## bare RuAl(110), ordered monolayer of the sulfonic acid C4H10O3S (R-SO3H → RSO3* + ½ H2, R = butyl), 3.99 molecules per nm², 1 per cell
rev-vdW-DF2 results
remark: this kind of calculation missed its lab check; r2SCAN+rVV10's magnetism here may be an artefact; such tilts were far too large
θ_tilt of the chains (vs surface normal): 37 deg

## pristine Al(111), ordered monolayer of the alkyne C12H5F17 (R-C≡CH → RCC* + ½ H2, R = 1H,1H,2H,2H-perfluorodecyl), 2.9 molecules per nm², 1 per cell
rev-vdW-DF2 results
remark: this kind of calculation missed its lab check; such tilts were far too large
θ_tilt of the chains (vs surface normal): 46 deg

## bare Ta(110), ordered monolayer of the thiol C11H24OS (R-SH → RS* + ½ H2, R = 11-hydroxyundecyl), 4.35 molecules per nm², 1 per cell
rev-vdW-DF2 results
remark: this kind of calculation missed its lab check; such tilts were far too large
θ_tilt of the chains (vs surface normal): 37 deg

## bare Cu(110), ordered monolayer of the carboxylic acid C19H38O2 (R-COOH → RCOO* + ½ H2, R = octadecyl), 5.58 molecules per nm², 1 per cell
rev-vdW-DF2 results
remark: this kind of calculation missed its lab check; such tilts were far too large
θ_tilt of the chains (vs surface normal): 19 deg

## unfunctionalized RuO2(110), ordered monolayer of the amine C8H19N (R-NH2 → RNH2*, R = octyl), 2.55 molecules per nm², 1 per cell
rev-vdW-DF2 results
remark: this kind of calculation missed its lab check; r2SCAN+rVV10's magnetism here may be an artefact; such tilts were far too large; without spin, though the layer may be magnetic
θ_tilt of the chains (vs surface normal): 64 deg

## pristine Ir(111), ordered monolayer of the carboxylic acid C9H18O2 (R-COOH → RCOO* + ½ H2, R = octyl), 3.93 molecules per nm², 1 per cell
rev-vdW-DF2 results
remark: this kind of calculation missed its lab check; such tilts were far too large
θ_tilt of the chains (vs surface normal): 47 deg

## Al2O3(1-102) (α phase, clean surface), ordered monolayer of the alcohol C4H10O (R-OH → RO* + H*, R = butyl, H* on a surface anion), 4.11 molecules per nm², 1 per cell
rev-vdW-DF2 results
remark: this kind of calculation missed its lab check; such tilts were far too large
θ_tilt of the chains (vs surface normal): 41 deg

## bare Co(0001), ordered monolayer of the alcohol C18H38O (R-OH → RO* + ½ H2, R = octadecyl), 3.81 molecules per nm², 1 per cell
rev-vdW-DF2 results
remark: this kind of calculation missed its lab check; such tilts were far too large
θ_tilt of the chains (vs surface normal): 47 deg

## pristine Ag(111), ordered monolayer of the thiol C11H24OS (R-SH → RS* + ½ H2, R = 11-hydroxyundecyl), 4.63 molecules per nm², 1 per cell
rev-vdW-DF2 results
remark: this kind of calculation missed its lab check; without the metal adatoms that real thiolates bind; such tilts were far too large
θ_tilt of the chains (vs surface normal): 38 deg

## bare Rh(111), ordered monolayer of the carboxylic acid C13H23F3O2 (R-COOH → RCOO* + ½ H2, R = 12,12,12-trifluorododecyl), 4.02 molecules per nm², 1 per cell
rev-vdW-DF2 results
remark: this kind of calculation missed its lab check; such tilts were far too large
θ_tilt of the chains (vs surface normal): 44 deg

## 4H-SiC(0001):OH, with a 1:1 ratio of OH to top-layer Si atoms, ordered monolayer of the aminosilane C10H12F5NSi (O-H* + R-SiMe2(NMe2) → O-SiMe2R* + HNMe2, R = pentafluorophenyl), 2.04 molecules per nm², 1 per cell
rev-vdW-DF2 results
remark: this kind of calculation missed its lab check; on the hexagonally stacked one of this polytype's two terraces; such tilts were far too large
θ_tilt of the chains (vs surface normal): 60 deg

## β-Mo2N, clean (001) surface, ordered monolayer of the amine C4H11N (R-NH2 → RNH2*, R = butyl), 5.54 molecules per nm², 1 per cell
rev-vdW-DF2 results
remark: this kind of calculation missed its lab check; r2SCAN+rVV10's magnetism here may be an artefact; such tilts were far too large
θ_tilt of the chains (vs surface normal): 21 deg

## bare tetragonal SrTiO3(001), TiO2-ended, ordered monolayer of the carboxylic acid C9H18O2 (R-COOH → RCOO* + H*, R = octyl, H* on a surface anion), 3.3 molecules per nm², 1 per cell
rev-vdW-DF2 results
remark: this kind of calculation missed its lab check; such tilts were far too large
θ_tilt of the chains (vs surface normal): 56 deg

## unfunctionalized TiN(100), ordered monolayer of the sulfonic acid C4H10O3S (R-SO3H → RSO3* + ½ H2, R = butyl), 3.74 molecules per nm², 1 per cell
rev-vdW-DF2 results
remark: this kind of calculation missed its lab check; such tilts were far too large
θ_tilt of the chains (vs surface normal): 48 deg

## pristine Pt(111), ordered monolayer of the thiol C11H25NS (R-SH → RS* + ½ H2, R = 11-aminoundecyl), 3.75 molecules per nm², 1 per cell
rev-vdW-DF2 results
remark: this kind of calculation missed its lab check; such tilts were far too large
θ_tilt of the chains (vs surface normal): 48 deg

## unfunctionalized GaN(10-10), ordered monolayer of the phosphonic acid C8H19O3P (R-PO(OH)2 → RPO3H* + H*, R = octyl, H* on a surface anion), 3.04 molecules per nm², 1 per cell
rev-vdW-DF2 results
remark: this kind of calculation missed its lab check; such tilts were far too large; protons moved, so the layer isn't quite the equation's product
θ_tilt of the chains (vs surface normal): 59 deg